Simulation summary

rhenium (Re) (P63/mmc), suspended (10-10)-oriented film, 0.72 nm in thickness,, 6 atomic layers thick, both Re surface layers 0.80 Å above the subsurface layer as cut, current in the [0001] direction at 300 K / r²SCAN (remark: not checked against measurements) / ballistic conductance per width (Fermi level shifted by -0.2 eV): 12.0 G₀/nm / ballistic conductance per width (Fermi level shifted by -0.1 eV): 10.8 G₀/nm / ballistic conductance per width (Fermi level shifted by +0.1 eV): 8.55 G₀/nm / ballistic conductance per width (Fermi level shifted by +0.2 eV): 7.88 G₀/nm
osmium monosilicide (OsSi) (Pm-3m), suspended (111)-oriented film, 1.1 nm in thickness,, 13 atomic layers thick, Si-terminated top and bottom, current in the [1-21] direction at 300 K / r²SCAN (remark: not checked against measurements) / ballistic conductance per width (Fermi level shifted by -0.2 eV): 9.18 G₀/nm / ballistic conductance per width (Fermi level shifted by -0.1 eV): 9.01 G₀/nm / ballistic conductance per width (Fermi level shifted by +0.1 eV): 7.56 G₀/nm / ballistic conductance per width (Fermi level shifted by +0.2 eV): 6.86 G₀/nm
niobium phosphide (NbP) (I41md), suspended (112)-oriented film, 1.75 nm in thickness,, [1-10] transport at 300 K, 16 atomic planes, top and bottom surfaces differ, upper one terminated by Nb / RPBE on rescaled r2SCAN geometries (remark: not checked against measurements; functionals differ widely on its moments) / ballistic conductance per width (Fermi level shifted by -0.2 eV): 3.56 G₀/nm / ballistic conductance per width (Fermi level shifted by -0.1 eV): 3.50 G₀/nm / ballistic conductance per width (Fermi level shifted by +0.1 eV): 3.78 G₀/nm / ballistic conductance per width (Fermi level shifted by +0.2 eV): 4.30 G₀/nm
molybdenum phosphide (MoP) (P-6m2), suspended (10-10)-oriented film, 1.12 nm in thickness,, [0001] transport at 300 K, asymmetrically terminated film of 8 atomic planes, P-terminated top side decorated with ordered O adatoms at an areal density of 9.7 nm⁻² / r²SCAN (remark: not checked against measurements) / ballistic conductance per width: 6.54 G₀/nm / ballistic conductance per cross-sectional area: 0.452 ×10¹⁵ S/m² / ratio to the bulk's ballistic conductance per area: 0.615 / ratio to the bulk's conductivity (at the same constant relaxation time): 0.326 / ratio to the clean film's ballistic conductance (along the same crystal direction): 0.811
Pt2Al3 (P-3m1), suspended (10-10)-oriented film, 0.8 nm in thickness,, 7 atomic layers thick, Al-terminated top and bottom, current in the [0001] direction at 300 K / PBEsol on rescaled r2SCAN geometries (remark: not checked against measurements) / ballistic conductance per width: 2.36 G₀/nm / ballistic conductance per cross-sectional area: 0.228 ×10¹⁵ S/m² / ratio to the bulk's ballistic conductance per area: 0.691 / ratio to the bulk's conductivity (at the same constant relaxation time): 0.562
triniobium aluminide (Nb3Al) (Pm-3n), suspended (100)-oriented film, 0.2 nm in thickness,, thickness 1 atomic layer, Al/Nb-terminated on both sides, T = 300 K, transport along the less conducting of the in-plane <100> axes / RPBE on rescaled r2SCAN geometries (remark: not checked against measurements; functionals differ widely on its moments) / ballistic conductance per width: 1.93 G₀/nm / ballistic conductance per cross-sectional area: 0.761 ×10¹⁵ S/m² / ratio to the bulk's ballistic conductance per area: 0.792 / ratio to the bulk's conductivity (at the same constant relaxation time): 1.22 / share of the ballistic conductance in the majority spin channel: 48 %
Ni2Si (Pnma), free-standing 0.92 nm thick (010) film, 5 atomic layers, 300 K, current along [100] / RPBE on rescaled r2SCAN geometries (remark: not checked against measurements) / ballistic conductance per width: 7.08 G₀/nm / ballistic conductance per cross-sectional area: 0.582 ×10¹⁵ S/m² / ratio to the bulk's ballistic conductance per area: 0.883 / ratio to the bulk's conductivity (at the same constant relaxation time): 0.617
Al3Ir (P63/mmc), suspended (11-20)-oriented film, 0.21 nm in thickness,, 1 monolayer, 300 K, transport along [1-100] / PBEsol on rescaled r2SCAN geometries (remark: not checked against measurements; partly reconstructed from the ideal cut) / ballistic conductance per width: 2.69 G₀/nm / ballistic conductance per cross-sectional area: 0.978 ×10¹⁵ S/m² / ratio to the bulk's ballistic conductance per area: 3.70 / ratio to the bulk's conductivity (at the same constant relaxation time): 3.17